First-principles data

PuMoB4 (plutonium molybdenum boride) [Pbam]; r2SCAN meta-GGA; number of electrons in occupied 2p states per B atom 2.3; DOS-weighted average of E − E_F over occupied B 2p states -4.25 eV
Y2Pd2Ge (yttrium palladium germanide) [C2/c]; r2SCAN meta-GGA; number of electrons in occupied 4p states per Ge atom 3.2; DOS-weighted average of E − E_F over occupied Ge 4p states -2.77 eV
Ti2MoC3 (titanium molybdenum carbide) [Pnma]; r2SCAN meta-GGA; number of electrons in occupied 3d states per Ti atom 2.7; DOS-weighted average of E − E_F over occupied Ti 3d states -3.85 eV; number of electrons in occupied 4d states per Mo atom 4.8; number of electrons in occupied 2p states per C atom 3.3; DOS-weighted average of E − E_F over occupied C 2p states -4.16 eV
Mn2Co2Ir2AlSi [P-4m2]; r2SCAN meta-GGA; number of electrons in occupied 3p states per Al atom 2.5; DOS-weighted average of E − E_F over occupied Al 3p states -4.00 eV; number of electrons in occupied 3p states per Si atom 3.0; DOS-weighted average of E − E_F over occupied Si 3p states -4.85 eV
LaCu5In7 intermetallic [Imm2]; r2SCAN meta-GGA; number of electrons in occupied 5s states per In atom 1.1; DOS-weighted average of E − E_F over occupied In 5s states -5.94 eV; number of electrons in occupied 5p states per In atom 2.2; DOS-weighted average of E − E_F over occupied In 5p states -3.68 eV
BiU2N2 [I4/mmm]; r2SCAN meta-GGA; number of electrons in occupied 6s states per Bi atom 1.6; DOS-weighted average of E − E_F over occupied Bi 6s states -10.69 eV; number of electrons in occupied 6p states per Bi atom 3.4; DOS-weighted average of E − E_F over occupied Bi 6p states -2.03 eV; number of electrons in occupied 6d states per U atom 2.0; DOS-weighted average of E − E_F over occupied U 6d states -3.97 eV
KUS3 (potassium uranium sulfide) [Pm-3m]; r2SCAN+rVV10; number of electrons in occupied 3p states per K atom 6.0; centre of gravity of the occupied K 3p states with respect to the top of the valence band -13.28 eV; number of electrons in occupied 6d states per U atom 2.7; number of electrons in occupied 5f states per U atom 2.9; centre of gravity of the occupied U 5f states with respect to the top of the valence band -1.10 eV; number of electrons in occupied 3p states per S atom 4.5
RhSnSbO6 [P4_2nm]; r2SCAN meta-GGA; number of electrons in occupied 4d states per Rh atom 7.2; centre of gravity of the occupied Rh 4d states with respect to the top of the valence band -2.21 eV; number of electrons in occupied 5s states per Sn atom 0.6; centre of gravity of the occupied Sn 5s states with respect to the top of the valence band -8.04 eV; number of electrons in occupied 5p states per Sn atom 0.9; centre of gravity of the occupied Sn 5p states with respect to the top of the valence band -5.68 eV